Simulation summary

Nd$_{4}$B$_{4}$C$_{4}$TeSe$_{2}$ (#64) was studied in r2SCAN+rVV10, where its shear modulus equals 69 GPa and its Young's modulus equals 172 GPa.